Computed values

With PBEsol, we obtain for the (110) facet of Hf4ZrCo5 [P4/mmm] (thickness t = 8.8 Å) a surface energy of 1.8 J/m². With HSE06, we obtain for the (100) facet of Ag3PTe4 [Pmn21] (thickness t = 17.3 Å) a surface energy of 0.2 J/m². With MACE-MPA-0 (machine-learned potential), we obtain for the (101) facet of MgGa2Te4 [I-42m] (thickness t = 16.1 Å) a surface energy of 0.2 J/m². Calculations on the (311) facet of L12 Ni3Fe [Pm-3m] (thickness t = 5.3 Å) with SevenNet-l3i5 (machine-learned potential) yield a surface energy of 2.5 J/m².